Calculated properties

Compound, System, Method, Remark, Result
clean platinum (111) surface, "ordered monolayer of the alkyne C20H38 (R-C≡CH → RCC* + ½ H2, R = octadecyl), 4.28 molecules per nm², 2 per cell", r²SCAN+rVV10 on rev-vdW-DF2 geometries, this kind of calculation missed its lab check; such changes were mostly too negative; includes a rearrangement of the surface, ΔΦ -2.19 eV
a-InGaZnO4 obtained at a quenching rate of 3 K ps⁻¹, "O atom (bonded to 1 In, 1 Ga and 1 Zn at 1.84 to 2.20 Å) (the lower in coupling of 2 such), defect-free, quenched sample 6", LAK on r²SCAN geometries, "such values missed their lab check; a learned potential made the glass; the sign means little, as η is near 1", ¹⁷O quadrupolar coupling constant C_Q -2.78 MHz
BAs (F-43m) with Si on 3.12% of the B sites (1.1×10²¹ cm⁻³), "periodic array of neutral dopants, at the undoped r2SCAN lattice, site symmetry -43m", r2SCAN, not checked against measurements, mean NN distance d_NN of Si 2.273 Å; Si displacement from the substitutional site 0.00 Å; ⟨d_NN⟩ of the replaced atom in the pure host 2.072 Å
"loss of one I atom from adsorbed CH3CH2I to the Rh(111) surface, leaving C2H5* and I*, at a fluorine precoverage of 9.9 atoms per nm²", 1.01 nm² cell, rev-vdW-DF2, this method missed its lab check on clean surfaces' barriers; any barrier to entering the layer is left out, "transition-state level on the energy profile, with the gas-phase reactant as zero -1.25 eV"
H-covered Ge(100)-(2×1) at 1 ML (one H per dimer atom), "reaction Ge-H* + SiH3(NiPr2) → Ge-NiPr2* + SiH4 (ligand's swap with surface hydrogen), 1.28 nm² cell", RPBE//r²SCAN+rVV10, not checked against measurements, "E_ads before reaction (negative = bound) 0.44 eV; ΔE_rxn from the separated reactants to the separated products 1.20 eV; ΔE_rxn from the separated reactants to the separated products, at the most favourable site found 0.86 eV; reaction energy ΔE, separated reactants → adsorbed products (before desorption) 1.42 eV; energy required to desorb the gaseous product -0.22 eV"
"H-covered Ru(0001) (θ = 1 ML, fcc sites)", "C atom (in C12H33HfN4, which has no bond to the surface; bonded to 3 H and N; C-N 1.45 Å; one of 3 alike) of reacted Hf(NEtMe)4 (turned into C12H33HfN4 (with H from the slab, with no bond to the surface)), coverage 0.63 per nm²", PBEsol ΔSCF on r²SCAN+rVV10 geometries, "its lab check passed, but had no case like this; other products may be lower; the hole is probably overscreened in this small cell; a charge-transfer final state, so the main line may lie higher", C 1s core-level binding energy relative to E_F (calibrated against one experimental peak) 286.98 eV
HfAl2O5 in the amorphous state, "reaction Hf-O + H2 → Hf-H + H-O of one molecule with one Hf-O bond, lowest found in a search over such bonds", rev-vdW-DF2 on r²SCAN+rVV10 geometries, "barely checked against measurements; a learned potential made the glass; probably about 0.2 eV too low, to judge by coupled cluster on molecules; the search is unsure in glasses with a metal; the attacked bond doesn't fully break", reaction barrier measured from the free molecule and the empty glass 1.34 eV
Ar segregated at the Σ5 (210)[001] symmetric tilt grain boundary in bcc Mo, "most stable site, one solute atom per 0.89 nm²", r2SCAN, -, nearest Mo neighbour distance from the Ar solute 2.61 Å; Q_Bader(Ar solute) -0.28 e; Voronoi cell volume of the Ar solute 17.8 Å^3
gas-phase protolysis Hf(N(CH3)2)3Cp + CH3OH → Hf(N(CH3)2)3(CH3O) + CpH, -, ωB97X-D3(BJ), -, interatomic distance R(Hf-O) of the newly created bond in the first product 1.95 Å; Mayer bond index for the Hf-O bond formed in the first product 1.00; Hirshfeld atomic charge of hafnium in product 1 0.73 e; newly formed H–C bond distance in product 2 1.11 Å; H–C Mayer bond order in the second product (new bond) 0.92
clean copper (100) surface, "ordered monolayer of the phosphonic acid C12H24F3O3P (R-PO(OH)2 → RPO3H* + ½ H2, R = 12,12,12-trifluorododecyl), 4.51 molecules per nm², 2 per cell", optB88-vdW on rev-vdW-DF2 geometries, not checked against measurements; noisy by about 0.05 eV, work function of the bare surface 4.85 eV
initially bare Si0.5Ge0.5(100)-p(2×2) with buckled dimers after adsorption of 9.8 O per nm², "removal of one surface atom as SiO(g), 1.23 nm² cell", RPBE//r²SCAN+rVV10, "not checked against measurements; a rebuilt layer, which a real surface needn't reach; an upper bound; one random arrangement of the alloy", "ΔE_removal at the most favorable site found, with any ligands drawn from the surface 3.66 eV"
HfF4(100) with one added HfF4 unit, "reaction Hf* + 4 F* + 4 Si(CH3)3(OCH3)(g) → Hf(OCH3)4(g) + 4 SiF(CH3)3(g) at the added Hf atom (originally bonded to 6 F), 1.52 nm² cell", rev-vdW-DF2//r²SCAN+rVV10, r2SCAN+rVV10 missed its lab check on which materials etch, total reaction energy per atom removed 1.15 eV